Calculated properties

When the orthorhombic Pd₅PtSi₃ (0 1 0) surface in Amm2 (22.4 Å thin film) is calculated with DFT (PBE) (remark: doubtful: the k-mesh, or the interpolation on it, may be too coarse), the density of states within about 0.2 eV of the Fermi level is 0.224 states/eV per atom.
When the monoclinic Ti₂GeSi₃ (0 0 1) surface in P2/c (8.6 Å thin film) is calculated with DFT (PBE), the density of states within about 0.2 eV of the Fermi level is 0.673 states/eV per atom.
We ran DFT-LDA on the body-centered tetragonal In (1 0 0) surface (15.4 Å thin film) (remark: doubtful) and found that its density of states within about 0.2 eV of the Fermi level is 0.382 states/eV per atom.
We ran DFT-LDA on tetragonal AuSbS₂ in P4mm and found that its density of states within about 0.2 eV of the Fermi level is 0.231 states/eV per atom and its mean Fermi velocity is 10.48 10⁵ m/s.
We ran DFT-LDA on the orthorhombic Au₂Pd (0 0 1) surface in Cmcm (10.3 Å thin film) (remark: doubtful) and found that its density of states within about 0.2 eV of the Fermi level is 0.347 states/eV per atom.
We ran DFT (PBE) on zinc-blende BiGa and found that its density of states within about 0.2 eV of the Fermi level is 0.092 states/eV per atom.
We ran DFT (PBEsol) on the (11-20) surface of NiPt in P-6m2 (8.0 Å film) and found that its density of states within about 0.2 eV of the Fermi level is 1.559 states/eV per atom, its spin polarisation near the Fermi level is -58.76 % and its largest spin moment on one atom is 0.867 μB.
We ran RPBE on the hexagonal ReNbSi (101̄0) surface in P6̄2m (11.9 Å thin film) and found that its density of states within about 0.2 eV of the Fermi level is 0.519 states/eV per atom.